Calculated properties

At the r²SCAN level, Cd7Se2Te5 [#160] shows a lattice constant a of 4.553 Å and a lattice constant c of 78.02 Å.
At the PBEsol+D3 level, BaLaNO(11-20) surface [#160] (5.7 Å film) (remark: doubtful: it includes the strain energy of another functional's geometry) shows a surface energy of 1.3 J/m².
At the LDA level, V4MoIr5 [P4/mmm] (remark: doubtful: it includes the strain energy of another functional's geometry) shows a formation energy of -0.5 eV per atom.
According to PET-OMat-S (machine-learned potential), Nb6PtAl intermetallic [#200] has a Poisson's ratio (Hill average) of 0.333, a longitudinal speed of sound in a polycrystal of 5.139 km/s, a transverse speed of sound in a polycrystal of 2.572 km/s and an elastic Debye temperature of 329.8 K.
According to PBEsol, the (10-10) surface of hafnium aluminum boride Hf2AlB6 [#191] (13.9 Å film) has a work function of 4.4 eV.
According to HSE06, the (010) surface of Al3B2P4As [Cm] (3.6 Å film) has a mean distance to the nearest neighbour of 2.025 Å, a distance between the film's outermost nuclei of 2.510 Å and a shortest distance between two atoms of 1.866 Å.
According to N12, kononovite (NaMgSO4F) has a theoretical widest gap near the Fermi level of 6.378 eV and a theoretical gap between filled and empty levels of 6.378 eV.
At the PBEsol level, the (10-10) surface of SrAu4CuGa2 intermetallic [#166] (3.8 Å film) (remark: doubtful) shows a work function of 4.3 eV.